Computed values

Ga2Al3Sb5 [Imm2], neutral Al-on-Sb antisite (next to 4 Al), 30-atom cell, from the pure elements
functional: SevenNet-0 (machine-learned potential)
formation energy: 1.51 eV

LiIrGa2 [Fm-3m]
functional: optB86b-vdW
remark: doubtful: it includes the strain energy of another functional's geometry
formation energy: -0.49 eV per atom

Zn2MgS2Se [P3m1, No. 156], under +1.5% of biaxial strain in the (0001) plane (on the ordered crystal's own axes)
functional: GGA-PBE
lattice constant a: 4.040 Å
lattice constant c: 9.645 Å

In3NP2 [P3m1], (11-20) surface, 5.9 Å film
functional: HSE06+D3(BJ)
electron affinity: 4.24 eV